With r²SCAN, we obtain for an O atom (bonded to 3 In and 1 Zn; 3.42 Å from the defect) at interstitial H (charge +1; as a hydroxyl; nearest metals Zn at 2.4 Å, In at 2.6 Å, In at 2.7 Å, In at 2.8 Å and Zn at 2.8 Å) in In-Zn-O in the amorphous phase (In:Zn at. ratio 5:1) (remark: not checked against measurements; a learned potential made the glass; without the cell's charged background, about 0.2 eV higher per unit of positive charge; with the core hole its sign may differ) an initial-state O 1s binding energy relative to the average for oxygen in the defect-free film of 0.38 eV and an initial-state O 1s core-level shift (CLS) from the same atom's binding energy in the pristine structure of 0.14 eV. With r²SCAN, we obtain for an O atom (bonded to 3 In and 1 Zn; 3.34 Å from the defect) at interstitial H (charge -1; as a hydroxyl; nearest metals Zn at 2.4 Å, Ga at 2.4 Å, Ga at 2.5 Å, Ga at 2.7 Å and In at 2.9 Å) in amorphous In-Ga-Zn oxide (In:Ga:Zn = 3:2:1) (remark: not checked against measurements; a learned potential made the glass; metals trap two of the electrons, and in HSE06 such forms are almost never as stable as charge +1; includes a lasting rearrangement of the glass; without the cell's charged background, about 0.2 eV higher per unit of positive charge; with the core hole its sign may differ) an initial-state O 1s binding energy relative to the average for oxygen in the defect-free film of 0.39 eV and an initial-state O 1s core-level shift (CLS) from the same atom's binding energy in the pristine structure of 0.06 eV. Calculations on an O atom (bonded to 3 Ga; 3.66 Å from the defect) at an O vacancy (charge 0; the missing O was bonded to 3 Ga; nearest metals Ga at 1.4 Å, Ga at 1.6 Å, Ga at 2.8 Å, Ga at 3.2 Å and Ga at 3.4 Å) in In-Ga-O in the amorphous phase (In:Ga at. ratio 1:5) with r²SCAN (remark: not checked against measurements; a learned potential made the glass; with the core hole its sign may differ) yield an initial-state O 1s binding energy relative to the average for oxygen in the defect-free film of -0.09 eV and an initial-state O 1s core-level shift (CLS) from the same atom's binding energy in the pristine structure of -0.12 eV. Calculations on an O atom (bonded to 3 Ga; 2.78 Å from the defect) at an O vacancy holding two H (charge +2; as one H on metal and a hydroxyl; the missing O was bonded to 3 Ga; nearest metals Ga at 1.9 Å, Ga at 2.3 Å, Ga at 2.5 Å, Ga at 2.7 Å and Ga at 2.9 Å) in amorphous Ga2O3 with r²SCAN (remark: not checked against measurements; a learned potential made the glass; without the cell's charged background, about 0.2 eV higher per unit of positive charge; with the core hole its sign may differ) yield an initial-state O 1s binding energy relative to the average for oxygen in the defect-free film of -0.54 eV and an initial-state O 1s core-level shift (CLS) from the same atom's binding energy in the pristine structure of -0.12 eV. Calculations on an O atom (neighbours Ga at 1.85 Å (which has 3 O), Ga at 1.86 Å (6 O), Zn at 1.99 Å (4 O); 3.16 Å from the defect) at an O vacancy holding one H (charge -1; as H on metal; the missing O was bonded to 2 Ga and 1 Zn; nearest metals Ga at 1.5 Å, Ga at 1.5 Å, Zn at 2.0 Å, Zn at 3.8 Å and In at 3.8 Å) in a-InGaZnO4 with r²SCAN (remark: not checked against measurements; a learned potential made the glass; metals trap two of the electrons, and in HSE06 such forms are almost never as stable as charge +1; without the cell's charged background, about 0.2 eV higher per unit of positive charge; with the core hole its sign may differ) yield an initial-state O 1s binding energy relative to the average for oxygen in the defect-free film of -0.34 eV and an initial-state O 1s core-level shift (CLS) from the same atom's binding energy in the pristine structure of -0.38 eV. With r²SCAN, we obtain for an O atom (bonded to 4 In; 3.46 Å from the defect) at interstitial H (charge +1; as a hydroxyl; nearest metals In at 2.6 Å, In at 2.6 Å, In at 2.7 Å, Zn at 2.8 Å and Zn at 2.9 Å) in In-Zn-O in the amorphous phase (In:Zn at. ratio 2:1) (remark: not checked against measurements; a learned potential made the glass; without the cell's charged background, about 0.2 eV higher per unit of positive charge; with the core hole its sign may differ) an initial-state O 1s binding energy relative to the average for oxygen in the defect-free film of 0.06 eV and an initial-state O 1s core-level shift (CLS) from the same atom's binding energy in the pristine structure of 0.28 eV. Calculations on an O atom (of a hydroxyl; neighbours Ga at 1.91 Å (which has 5 O), Zn at 2.15 Å (4 O); H at 0.977 Å; 0.98 Å from the defect) at interstitial H (charge -1; as a hydroxyl; nearest metals Ga at 2.4 Å, In at 2.5 Å, Ga at 2.7 Å, Zn at 2.7 Å and In at 2.7 Å) in In-Ga-Zn oxide (amorphous, 2:1:1 metal atomic ratio) with r²SCAN (remark: not checked against measurements; a learned potential made the glass; metals trap two of the electrons, and in HSE06 such forms are almost never as stable as charge +1; includes a lasting rearrangement of the glass; without the cell's charged background, about 0.2 eV higher per unit of positive charge; with the core hole its sign may differ) yield an initial-state O 1s binding energy relative to the average for oxygen in the defect-free film of -0.07 eV and an initial-state O 1s core-level shift (CLS) from the same atom's binding energy in the pristine structure of -0.21 eV. With r²SCAN, we obtain for an O atom (bonded to 2 In and 1 Ga; 2.25 Å from the defect) at an O vacancy holding two H (charge +2; as one H on metal and a hydroxyl; the missing O was bonded to 2 In, 1 Ga and 1 Zn; nearest metals In at 2.2 Å, Zn at 2.2 Å, In at 2.3 Å, Ga at 2.3 Å and In at 3.4 Å) in In-Ga-Zn oxide (amorphous, 5:1:3 metal atomic ratio) (remark: not checked against measurements; a learned potential made the glass; without the cell's charged background, about 0.2 eV higher per unit of positive charge; with the core hole its sign may differ) an initial-state O 1s binding energy relative to the average for oxygen in the defect-free film of 0.47 eV and an initial-state O 1s core-level shift (CLS) from the same atom's binding energy in the pristine structure of 0.63 eV. Calculations on an O atom (bonded to 2 In and 1 Zn; 3.59 Å from the defect) at interstitial H (charge -1; as H on metal; nearest metals Zn at 1.7 Å, Zn at 1.8 Å, In at 3.0 Å, Ga at 3.0 Å and In at 3.2 Å) in In-Ga-Zn oxide (amorphous, 2:1:2 metal atomic ratio) with r²SCAN (remark: not checked against measurements; a learned potential made the glass; usually not the lowest form at this charge; without the cell's charged background, about 0.2 eV higher per unit of positive charge; with the core hole its sign may differ) yield an initial-state O 1s binding energy relative to the average for oxygen in the defect-free film of -0.71 eV and an initial-state O 1s core-level shift (CLS) from the same atom's binding energy in the pristine structure of -0.04 eV. Calculations on an O atom (bonded to 1 In and 3 Ga; 3.13 Å from the defect) at an O vacancy (charge 0; the missing O was bonded to 1 In and 2 Ga; nearest metals Ga at 1.5 Å, In at 1.9 Å, Ga at 2.4 Å, Ga at 3.3 Å and Ga at 3.7 Å) in In-Ga-Zn oxide (amorphous, 2:3:1 metal atomic ratio) with r²SCAN (remark: not checked against measurements; a learned potential made the glass; with the core hole its sign may differ) yield an initial-state O 1s binding energy relative to the average for oxygen in the defect-free film of 0.11 eV and an initial-state O 1s core-level shift (CLS) from the same atom's binding energy in the pristine structure of 0.22 eV. Calculations on an O atom (bonded to 3 Ga; 3.53 Å from the defect) at an O vacancy holding one H (charge +1; as H on metal; the missing O was bonded to 3 Ga; nearest metals Ga at 1.6 Å, Ga at 2.2 Å, Ga at 2.7 Å, Zn at 3.2 Å and Ga at 3.5 Å) in Ga-Zn-O in the amorphous phase (Ga:Zn at. ratio 2:1) with r²SCAN (remark: not checked against measurements; a learned potential made the glass; without the cell's charged background, about 0.2 eV higher per unit of positive charge; with the core hole its sign may differ) yield an initial-state O 1s binding energy relative to the average for oxygen in the defect-free film of 0.31 eV and an initial-state O 1s core-level shift (CLS) from the same atom's binding energy in the pristine structure of -0.11 eV. Calculations on an O atom (bonded to 2 Ga and 1 Zn; 2.89 Å from the defect) at interstitial H (charge -1; as a hydroxyl; nearest metals Ga at 2.4 Å, Zn at 2.5 Å, Zn at 2.5 Å, Zn at 2.7 Å and Zn at 2.7 Å) in Ga-Zn-O in the amorphous phase (Ga:Zn at. ratio 1:2) with r²SCAN (remark: not checked against measurements; a learned potential made the glass; metals trap two of the electrons, and in HSE06 such forms are almost never as stable as charge +1; includes a lasting rearrangement of the glass; without the cell's charged background, about 0.2 eV higher per unit of positive charge; with the core hole its sign may differ) yield an initial-state O 1s binding energy relative to the average for oxygen in the defect-free film of -0.22 eV and an initial-state O 1s core-level shift (CLS) from the same atom's binding energy in the pristine structure of 0.41 eV. With r²SCAN, we obtain for an O atom (bonded to 1 In and 2 Ga; 3.81 Å from the defect) at interstitial H (charge -1; as a hydroxyl; nearest metals Ga at 2.4 Å, In at 2.5 Å, In at 2.6 Å, Ga at 2.9 Å and In at 3.1 Å) in In-Ga-Zn oxide (amorphous, 3:1:1 metal atomic ratio) (remark: not checked against measurements; a learned potential made the glass; it may ionize in a larger cell; metals trap two of the electrons, and in HSE06 such forms are almost never as stable as charge +1; includes a lasting rearrangement of the glass; without the cell's charged background, about 0.2 eV higher per unit of positive charge; with the core hole its sign may differ) an initial-state O 1s binding energy relative to the average for oxygen in the defect-free film of -0.20 eV and an initial-state O 1s core-level shift (CLS) from the same atom's binding energy in the pristine structure of -0.05 eV. With r²SCAN, we obtain for an O atom (bonded to 3 In and 1 Ga; 3.13 Å from the defect) at an O vacancy holding one H (charge +1; as H on metal; the missing O was bonded to 1 In and 2 Ga; nearest metals Ga at 1.9 Å, Ga at 2.5 Å, In at 2.6 Å, In at 2.9 Å and Ga at 3.6 Å) in amorphous In-Ga oxide (In:Ga = 2:1) (remark: not checked against measurements; a learned potential made the glass; without the cell's charged background, about 0.2 eV higher per unit of positive charge; with the core hole its sign may differ) an initial-state O 1s binding energy relative to the average for oxygen in the defect-free film of 0.46 eV and an initial-state O 1s core-level shift (CLS) from the same atom's binding energy in the pristine structure of 0.07 eV. Calculations on an O atom (of a hydroxyl; neighbours Ga at 1.91 Å (which has 4 O), Zn at 2.23 Å (5 O), In at 2.30 Å (6 O); H at 1.012 Å; 1.01 Å from the defect) at interstitial H (charge +1; as a hydroxyl; nearest metals Ga at 2.2 Å, Zn at 2.4 Å, Zn at 2.6 Å, Ga at 2.9 Å and In at 2.9 Å) in In-Ga-Zn oxide (amorphous, 2:1:3 metal atomic ratio) with r²SCAN (remark: not checked against measurements; a learned potential made the glass; without the cell's charged background, about 0.2 eV higher per unit of positive charge; with the core hole its sign may differ) yield an initial-state O 1s binding energy relative to the average for oxygen in the defect-free film of 1.20 eV and an initial-state O 1s core-level shift (CLS) from the same atom's binding energy in the pristine structure of 1.52 eV. Calculations on an O atom (bonded to 1 In and 2 Ga; 3.86 Å from the defect) at an O vacancy with one H 4.3 Å away (charge -1; as H on metal; the missing O was bonded to 1 In and 2 Ga; the metals nearest to the vacant site are Ga at 1.6 Å, Ga at 1.7 Å, In at 1.8 Å, Ga at 2.7 Å and Ga at 4.2 Å) in In-Ga-O in the amorphous phase (In:Ga at. ratio 1:1) with r²SCAN (remark: not checked against measurements; a learned potential made the glass; metals trap two of the electrons, and in HSE06 such forms are almost never as stable as charge +1; without the cell's charged background, about 0.2 eV higher per unit of positive charge; with the core hole its sign may differ) yield an initial-state O 1s binding energy relative to the average for oxygen in the defect-free film of -0.31 eV and an initial-state O 1s core-level shift (CLS) from the same atom's binding energy in the pristine structure of 0.02 eV. With r²SCAN, we obtain for an O atom (bonded to 3 In and 1 Zn; 1.84 Å from the defect) at interstitial H (charge -1; as a hydroxyl; nearest metals Zn at 2.5 Å, Zn at 2.7 Å, In at 2.8 Å, In at 2.8 Å and In at 3.0 Å) in amorphous In-Zn oxide (In:Zn = 1:1) (remark: not checked against measurements; a learned potential made the glass; it may ionize in a larger cell; metals trap two of the electrons, and in HSE06 such forms are almost never as stable as charge +1; without the cell's charged background, about 0.2 eV higher per unit of positive charge; with the core hole its sign may differ) an initial-state O 1s binding energy relative to the average for oxygen in the defect-free film of -0.20 eV and an initial-state O 1s core-level shift (CLS) from the same atom's binding energy in the pristine structure of 0.14 eV. Calculations on an O atom (bonded to 1 Ga and 3 Zn; 2.67 Å from the defect) at an O vacancy with one H 2.2 Å away (charge -1; as H on metal; the missing O was bonded to 2 Ga and 2 Zn; the metals nearest to the vacant site are Ga at 1.4 Å, Ga at 1.6 Å, Zn at 2.1 Å, Zn at 2.6 Å and Zn at 2.7 Å) in Ga-Zn-O in the amorphous phase (Ga:Zn at. ratio 1:1) with r²SCAN (remark: not checked against measurements; a learned potential made the glass; metals trap two of the electrons; without the cell's charged background, about 0.2 eV higher per unit of positive charge; with the core hole its sign may differ) yield an initial-state O 1s binding energy relative to the average for oxygen in the defect-free film of 0.14 eV and an initial-state O 1s core-level shift (CLS) from the same atom's binding energy in the pristine structure of -0.06 eV. With r²SCAN, we obtain for an O atom (bonded to 2 In and 2 Zn; 3.58 Å from the defect) at interstitial H (charge -1; as H on metal; nearest metals Zn at 1.6 Å, In at 1.8 Å, Zn at 2.4 Å, Zn at 2.9 Å and Zn at 3.1 Å) in In-Zn-O in the amorphous phase (In:Zn at. ratio 1:2) (remark: not checked against measurements; a learned potential made the glass; usually not the lowest form at this charge; without the cell's charged background, about 0.2 eV higher per unit of positive charge; with the core hole its sign may differ) an initial-state O 1s binding energy relative to the average for oxygen in the defect-free film of 0.04 eV and an initial-state O 1s core-level shift (CLS) from the same atom's binding energy in the pristine structure of -0.08 eV. Calculations on an O atom (bonded to 1 In, 1 Ga and 2 Zn; 3.21 Å from the defect) at an O vacancy (charge 0; the missing O was bonded to 1 Ga and 2 Zn; nearest metals Ga at 1.5 Å, Zn at 1.7 Å, Zn at 2.2 Å, Zn at 3.1 Å and Zn at 3.2 Å) in In-Ga-Zn oxide (amorphous, 1:1:4 metal atomic ratio) with r²SCAN (remark: not checked against measurements; a learned potential made the glass; with the core hole its sign may differ) yield an initial-state O 1s binding energy relative to the average for oxygen in the defect-free film of 0.28 eV and an initial-state O 1s core-level shift (CLS) from the same atom's binding energy in the pristine structure of -0.01 eV. With r²SCAN, we obtain for an O atom (bonded to 3 In; to 4 In without the defect; 3.25 Å from the defect) at interstitial H (charge +1; as a hydroxyl; nearest metals In at 2.5 Å, In at 2.6 Å, In at 2.7 Å, In at 2.8 Å and In at 3.0 Å) in a-In2O3 (remark: not checked against measurements; a learned potential made the glass; without the cell's charged background, about 0.2 eV higher per unit of positive charge; with the core hole its sign may differ) an initial-state O 1s binding energy relative to the average for oxygen in the defect-free film of -0.10 eV and an initial-state O 1s core-level shift (CLS) from the same atom's binding energy in the pristine structure of -0.11 eV. With r²SCAN, we obtain for an O atom (bonded to 4 Zn; 3.12 Å from the defect) at an O vacancy (charge +2; the missing O was bonded to 4 Zn; nearest metals Zn at 2.2 Å, Zn at 2.2 Å, Zn at 2.3 Å, Zn at 2.6 Å and In at 2.9 Å) in In-Zn-O in the amorphous phase (In:Zn at. ratio 1:5) (remark: not checked against measurements; a learned potential made the glass; without the cell's charged background, about 0.2 eV higher per unit of positive charge; with the core hole its sign may differ) an initial-state O 1s binding energy relative to the average for oxygen in the defect-free film of 0.35 eV and an initial-state O 1s core-level shift (CLS) from the same atom's binding energy in the pristine structure of 0.03 eV. With r²SCAN, we obtain for an O atom (bonded to 3 In and 1 Ga; 3.48 Å from the defect) at interstitial H (charge -1; as H on metal; nearest metals In at 1.8 Å, In at 1.9 Å, In at 2.9 Å, In at 3.2 Å and In at 3.3 Å) in In-Ga-O in the amorphous phase (In:Ga at. ratio 3:1) (remark: not checked against measurements; a learned potential made the glass; usually not the lowest form at this charge; without the cell's charged background, about 0.2 eV higher per unit of positive charge; with the core hole its sign may differ) an initial-state O 1s binding energy relative to the average for oxygen in the defect-free film of -0.12 eV and an initial-state O 1s core-level shift (CLS) from the same atom's binding energy in the pristine structure of -0.01 eV. Calculations on an O atom (bonded to 4 In; 2.84 Å from the defect) at interstitial H (charge +1; as a hydroxyl; nearest metals Zn at 2.4 Å, Ga at 2.5 Å, In at 2.6 Å, In at 2.8 Å and In at 2.9 Å) in In-Ga-Zn oxide (amorphous, 4:1:1 metal atomic ratio) with r²SCAN (remark: not checked against measurements; a learned potential made the glass; without the cell's charged background, about 0.2 eV higher per unit of positive charge; with the core hole its sign may differ) yield an initial-state O 1s binding energy relative to the average for oxygen in the defect-free film of 0.54 eV and an initial-state O 1s core-level shift (CLS) from the same atom's binding energy in the pristine structure of 0.12 eV. With r²SCAN, we obtain for an O atom (bonded to 1 In and 2 Ga; 3.04 Å from the defect) at an O vacancy holding one H (charge +1; as H on metal; the missing O was bonded to 2 In and 1 Ga; nearest metals Ga at 1.9 Å, In at 2.3 Å, In at 2.3 Å, Zn at 3.0 Å and In at 3.7 Å) in In-Ga-Zn oxide (amorphous, 1:2:1 metal atomic ratio) (remark: not checked against measurements; a learned potential made the glass; without the cell's charged background, about 0.2 eV higher per unit of positive charge; with the core hole its sign may differ) an initial-state O 1s binding energy relative to the average for oxygen in the defect-free film of 0.04 eV and an initial-state O 1s core-level shift (CLS) from the same atom's binding energy in the pristine structure of 0.25 eV. With r²SCAN, we obtain for an O atom (neighbours Zn at 1.97 Å (which has 4 O), Zn at 1.97 Å (5 O), Zn at 1.98 Å (4 O), Zn at 2.05 Å (5 O); 2.53 Å from the defect) at interstitial H (charge -1; as H on metal; nearest metals Zn at 1.6 Å, Zn at 1.7 Å, Zn at 2.7 Å, Zn at 2.9 Å and Zn at 3.0 Å) in Ga-Zn-O in the amorphous phase (Ga:Zn at. ratio 1:5) (remark: not checked against measurements; a learned potential made the glass; usually not the lowest form at this charge; includes a lasting rearrangement of the glass; without the cell's charged background, about 0.2 eV higher per unit of positive charge; with the core hole its sign may differ) an initial-state O 1s binding energy relative to the average for oxygen in the defect-free film of -0.84 eV and an initial-state O 1s core-level shift (CLS) from the same atom's binding energy in the pristine structure of -0.71 eV. With r²SCAN, we obtain for an O atom (neighbours Ga at 1.82 Å (which has 4 O), Ga at 1.89 Å (5 O), Zn at 1.97 Å (5 O)) in amorphous In-Ga-Zn oxide (In:Ga:Zn = 1:3:2) (defect-free, quenched sample 6) (remark: not checked against measurements; a learned potential made the glass) an initial-state O 1s binding energy relative to the average for oxygen in the defect-free film of -0.05 eV. With r²SCAN, we obtain for an O atom (bonded to 1 Ga and 3 Zn; 2.67 Å from the defect) at an O vacancy (charge 0; the missing O was bonded to 4 Zn; nearest metals Zn at 1.6 Å, Zn at 1.8 Å, Zn at 1.8 Å, Zn at 2.9 Å and Zn at 3.1 Å) in amorphous In-Ga-Zn oxide (In:Ga:Zn = 1:3:6) (remark: not checked against measurements; a learned potential made the glass; with the core hole its sign may differ) an initial-state O 1s binding energy relative to the average for oxygen in the defect-free film of 0.52 eV and an initial-state O 1s core-level shift (CLS) from the same atom's binding energy in the pristine structure of 0.25 eV. Calculations on an O atom (bonded to 2 In and 2 Ga; 3.94 Å from the defect) at an O vacancy with one H 2.1 Å away (charge -1; as H on metal; the missing O was bonded to 2 Ga and 1 Zn; the metals nearest to the vacant site are Ga at 1.4 Å, Ga at 1.4 Å, Zn at 2.1 Å, In at 3.1 Å and Zn at 3.1 Å) in amorphous In-Ga-Zn oxide (In:Ga:Zn = 1:1:2) with r²SCAN (remark: not checked against measurements; a learned potential made the glass; metals trap two of the electrons, and in HSE06 such forms are almost never as stable as charge +1; without the cell's charged background, about 0.2 eV higher per unit of positive charge; with the core hole its sign may differ) yield an initial-state O 1s binding energy relative to the average for oxygen in the defect-free film of 0.29 eV and an initial-state O 1s core-level shift (CLS) from the same atom's binding energy in the pristine structure of -0.05 eV. Calculations on an O atom (bonded to 3 Ga; 3.53 Å from the defect) at interstitial H (charge +1; as a hydroxyl; nearest metals Ga at 2.4 Å, Ga at 2.5 Å, Ga at 2.7 Å, Ga at 3.1 Å and Ga at 3.4 Å) in amorphous Ga-Zn oxide (Ga:Zn = 5:1) with r²SCAN (remark: not checked against measurements; a learned potential made the glass; includes a lasting rearrangement of the glass; without the cell's charged background, about 0.2 eV higher per unit of positive charge; with the core hole its sign may differ) yield an initial-state O 1s binding energy relative to the average for oxygen in the defect-free film of 0.07 eV and an initial-state O 1s core-level shift (CLS) from the same atom's binding energy in the pristine structure of 0.11 eV. With r²SCAN, we obtain for an O atom (neighbours Ga at 1.83 Å (which has 4 O), Zn at 1.90 Å (4 O), In at 2.15 Å (5 O); 3.08 Å from the defect) at interstitial H (charge -1; as H on metal; nearest metals Zn at 1.6 Å, Zn at 1.8 Å, Zn at 3.0 Å, Zn at 3.6 Å and Ga at 3.7 Å) in In-Ga-Zn oxide (amorphous, 3:1:2 metal atomic ratio) (remark: not checked against measurements; a learned potential made the glass; usually not the lowest form at this charge; includes a lasting rearrangement of the glass; without the cell's charged background, about 0.2 eV higher per unit of positive charge; with the core hole its sign may differ) an initial-state O 1s binding energy relative to the average for oxygen in the defect-free film of 0.01 eV and an initial-state O 1s core-level shift (CLS) from the same atom's binding energy in the pristine structure of -0.58 eV. With r²SCAN, we obtain for an O atom (bonded to 3 In; 3.27 Å from the defect) at an O vacancy (charge +2; the missing O was bonded to 2 In and 2 Zn; nearest metals Zn at 2.2 Å, In at 2.3 Å, In at 2.5 Å, Zn at 2.5 Å and In at 3.4 Å) in In-Ga-Zn oxide (amorphous, 10:1:1 metal atomic ratio) (remark: not checked against measurements; a learned potential made the glass; without the cell's charged background, about 0.2 eV higher per unit of positive charge; with the core hole its sign may differ) an initial-state O 1s binding energy relative to the average for oxygen in the defect-free film of -0.22 eV and an initial-state O 1s core-level shift (CLS) from the same atom's binding energy in the pristine structure of 0.06 eV.